Task: estimate the r2SCAN result for MnIrBe2 in Fm-3m.
Answer: energy to give off solid Mn 0.31 eV per Mn atom